DFT results

TlTeCl, 2D form
functional: DFT-PBE
mean nearest-neighbour distance: 2.666 Å
vertical distance between the top and bottom atoms: 5.104 Å
lattice constant a: 4.576 Å
b lattice parameter: 6.107 Å
average distance from the Tl site to its first coordination shell: 2.542 Å

Mo₂Se₃Te [P3m1, No. 156]
functional: optB88-vdW
remark: without LO-TO splitting
highest-frequency Γ mode without LO–TO splitting: 326 cm-1

orthorhombic tridymite (SiO₂) [C222₁, No. 20], ε_[100] = -0.75%, uniaxial
functional: DFT-PBE
total energy per atom referenced to zero strain: 0.264 meV atom⁻¹
uniaxial stress (tension positive): -0.404 GPa

Hf₂ZrC₃ [P3̄m1, No. 164], lattice fixed to that of ZrTa₂C₃
functional: DFT (LDA)
density of states within about 0.2 eV of the Fermi energy: 0.138 states/eV per atom

Al₄GaP₄As [R3m, No. 160], at p = 8 GPa
functional: DFT (r2SCAN)
calculated smallest direct gap: 2.611 eV

GeSi₂ [P3m1, No. 156], ε_[0001] = +1%, uniaxial
functional: DFT (r2SCAN)
atomic volume: 21.1 Å³/atom

spinel Ga₂MgO₄, biaxially strained by -2% in the (001) plane
functional: GFN1-xTB (tight binding)
total energy per atom referenced to zero strain: 2.679 meV atom⁻¹
mean in-plane stress (negative in compression): -2.018 GPa

Sn₂WZrS₄ [P6̄m2, No. 187], biaxially strained by +0.75% in the (0001) plane
functional: rev-vdW-DF2
atomic volume: 22.3 Å³/atom

GaInS₃ [R3c, No. 161], biaxially strained by -1.5% in the (0001) plane
functional: SevenNet-l3i5+D3(BJ) (machine-learned potential)
total energy per atom referenced to zero strain: 5.155 meV atom⁻¹
mean in-plane stress (negative in compression): -2.762 GPa

ZrHfSe₃O₃ [Pm, No. 6]
functional: PBE+D3(BJ)
ΔEf: -1.60 eV per atom

SnZrSe₄, 2D form, lattice fixed to that of TiSnSe₄
functional: DFT-PBEsol
calculated band gap: 0.00 eV

TiZrGe2 [Amm2], on the lattice of TiTaGe2
functional: r²SCAN+rVV10
calculated band gap: 0.00 eV

Cr4ZrVC4 [C2/m]
functional: DFT (LDA)
magnetic moment per atom: 0.00 μB per atom

Pt [Fm-3m]
functional: DFT-PBE
density of states within about 0.2 eV of the Fermi energy: 1.869 states/eV per atom
mean Fermi velocity ⟨vF⟩: 4.145 10⁵ m/s
Hill shear modulus: 59.80 GPa
VRH Young's modulus: 166.2 GPa
elastic stiffness c11: 313.5 GPa
elastic stiffness c12: 219.8 GPa
experimental value: shear modulus 61 GPa (polycrystal, 291 K, pure, cast), Young's modulus 170 GPa (fcc), C11 347 GPa (fcc), C12 250.7 GPa (cubic, single crystal)

Ga₃In₂Sb₅ [C2, No. 5]
functional: SevenNet-l3i5 (machine-learned potential)
Hill shear modulus: 15.68 GPa
VRH Young's modulus: 40.27 GPa
Voigt-Reuss-Hill Poisson ratio ν_VRH: 0.284
Vickers hardness predicted by an empirical model: 2.367 GPa
speed of sound (longitudinal, polycrystalline): 3.108 km/s
polycrystalline transverse sound velocity: 1.706 km/s

SnH₄ [Pban, No. 50]
functional: vdW-DF-cx
atomic volume: 17.3 Å³/atom